DFT results

compound; symmetry; case; functional; remark; result
adsorbate-free GaAs(110); -; "reaction Ga(CH3)3(g) → Ga(CH3)2* + CH3* (dissociative adsorption; Ga(CH3)2 goes to the As atom and CH3 to the In atom) at two bonded surface atoms (bare In and bare As), 1.35 nm² cell"; r²SCAN+rVV10; not checked against measurements; reaction energy (from the separated reactants to the product) -1.16 eV
reaction MoH2Cp2(g) + 2 SiH4(g) → MoSi2(s) + CpH(g) + 3/2 C2H4(g) + C2H2(g) + 3 H2(g); -; -; ωB97M-V with measured sublimation enthalpies and rev-vdW-DF2's formation energy of the solid; this method missed its lab check; reaction enthalpy at 298 K -0.24 eV
amorphous oxide with a metal composition of In:Ga:Zn = 2:1:3; -; Ga atom (bonded to 5 O at 1.87 to 1.98 Å), defect-free, quenched sample 3; LAK on r²SCAN geometries; "such values missed their lab check; a learned potential made the glass"; quadrupole coupling C_Q of ⁷¹Ga 11.1 MHz
organosilicate glass (SiCOH) with one methyl group to each Si (modelled as Si22C22O33H66); -; reaction Si-CH3 + H2S → Si-SH + CH4 of one molecule with one Si-CH3 bond, at one 1.84 Å bond picked for a low transition state, with the attacked Si bonded to 3 O and 1 C, and the leaving C to 3 H and 1 Si at angles of 111°, 111° and 112° to the bond; r²SCAN on r²SCAN+rVV10 geometries; "barely checked against measurements; the glass is a bond-switching model; probably about 0.2 eV too low, to judge by coupled cluster on molecules"; "transition-state energy (relative to the free gas and the empty glass) 2.14 eV; activation barrier (from the molecule's lowest state beside the bond) 2.32 eV"
isolated Bi adatom on Ru(10-10); -; -; PBEsol; -; "distance to the nearest Ru atom (at its lowest site) 2.77 Å; height above the clean surface's outermost atom (at its lowest site) 1.76 Å; Bader charge (at its lowest site) 0.24 e; magnitude of its Hirshfeld spin moment (at its lowest site) 0.00 μB"
F-43m ZnTe containing 2.8×10²⁰ cm⁻³ of Al_Zn defects (1.56% of Zn sites); -; periodic array of neutral dopants, at the undoped r2SCAN+rVV10 lattice; r2SCAN; not checked against measurements; change from spin-orbit coupling in the Fermi level's depth in the band (undoped host with as many electrons in rigid bands) -0.003 eV
monoclinic HfO2; P21/c, no. 14; nitrogen–indium complex (N(O)–In(Hf)), charge +1, spin 1/2, on the O site with 3 Hf at a mean 2.08 Å, about C1 symmetry, nucleus: O with 1 N at 1.39 Å and 3 Hf at 2.24 to 2.29 Å, 1.39 Å from the atom with the most spin; HSE06; -; net p spin on the atom (in its PAW sphere) 0.081 electrons
2H-MoTe2 (P63/mmc) with Nb on 2% of the Mo sites (2.6×10²⁰ cm⁻³); -; bulk layered crystal, periodic array of neutral dopants, at the undoped r2SCAN+rVV10 lattice, no spin-orbit coupling; r²SCAN on r²SCAN+rVV10 geometries; "not checked against measurements; the sampled k-points may miss some valleys"; "Fermi level below the valence band edge 0.084 eV; Fermi level below the conduction band edge 0.948 eV"
homogeneous gas reaction in which HfH(CH3O)3 and SiH4 swap ligands to yield HfH2(CH3O)2 and SiH3OCH3; -; -; PBE0-D3(BJ)//ωB97X-D3(BJ); not checked against measurements; reaction enthalpy at 298 K 103.0 kJ/mol
reaction H2* + Cl* → HCl* + H* on Si-terminated tetragonal WSi2(112) precovered with 8.0 Cl per nm²; -; 1.24 nm² cell; RPBE//rev-vdW-DF2; "the layer has a lower arrangement that the search missed; the barrier may be too high, as the path starts above the reactants' lowest state; the surface itself rearranges; may include a further rebuilding of the surface; DFT didn't follow the whole path"; energy of the transition state less that on the clean surface, both relative to the gas 1.82 eV
migration of F atoms along the symmetric Σ7 [-111] tilt grain boundary on the (321) plane in fcc Ir; -; -; RPBE; the same calculation in r2SCAN missed its lab check; "migration barrier of the pair of substitutional F and a vacancy on Ir sites (along [-111]) 1.85 eV; migration barrier of the pair of substitutional F and a vacancy on Ir sites (along [1-45]) 1.85 eV; migration barrier of the interstitial F (along [-111]) 0.53 eV; migration barrier of the interstitial F (along [1-45]) 1.36 eV"
bare Au(111); -; ordered monolayer of the phosphonic acid C6H6F9O3P (R-PO(OH)2 → RPO3H* + ½ H2, R = 1H,1H,2H,2H-perfluorohexyl), 3.43 molecules per nm², 1 per cell; rev-vdW-DF2; "not checked against measurements; without the herringbone reconstruction"; "reaction energy per molecule (from the uncoated surface and the gas, negative if favourable) -0.79 eV; reaction energy per area (from the uncoated surface and the gas, negative if favourable) -2.7 eV/nm²; work function of the uncoated surface 5.46 eV"